First-principles data

[PET-MAD-S 1.6 (machine-learned potential)] In3BP2Sb2 (Pmm2): minimum optical phonon frequency ω_min at the Γ point (imaginary modes negative) = -39.25 cm⁻¹
[DFT (r2SCAN)] HfTi2Au (P4/mmm), using the HfZr2Au cell parameters: minimum optical phonon frequency ω_min at the Γ point (imaginary modes negative) = 42.11 cm⁻¹
[DFT-PBEsol] ordered InTe0.5S0.5 (Pmn2_1), +2% uniaxial deformation along [001], cell otherwise fixed (remark: doubtful: it relaxed to a cell whose proportions differ from the given one's by over 8%): minimum optical phonon frequency ω_min at the Γ point (imaginary modes negative) = 33.88 cm⁻¹, ε∞ (isotropic average) = 14.90, orientationally averaged refractive index in the long-wavelength limit = 3.860
[HSEsol] W2Re (Cmmm): minimum optical phonon frequency ω_min at the Γ point (imaginary modes negative) = 73.47 cm⁻¹
[DFT (r2SCAN)] RuRhPtAl3 (Amm2), +1.5% biaxial strain parallel to (001): minimum optical phonon frequency ω_min at the Γ point (imaginary modes negative) = 108.5 cm⁻¹
[hybrid DFT (HSE06)] HfPdCuIn (F-43m), +3% biaxial strain in the (110) plane: minimum optical phonon frequency ω_min at the Γ point (imaginary modes negative) = 84.80 cm⁻¹
[DFT (r2SCAN)] TiAl3-type Pd3In (I4/mmm), +1% biaxial strain parallel to (110): minimum optical phonon frequency ω_min at the Γ point (imaginary modes negative) = 127.5 cm⁻¹
[DFT (r2SCAN)] BaBiSbO6 (P312): minimum optical phonon frequency ω_min at the Γ point (imaginary modes negative) = 88.61 cm⁻¹, ε∞ (isotropic average) = 3.631, orientationally averaged refractive index in the long-wavelength limit = 1.906, double refraction (ne − no) = -0.229